First-principles data

[MS-PBEl] GaAl3N2P2 [Cm], (010) surface, 6.9 Å film: computed minimum direct band gap = 1.953 eV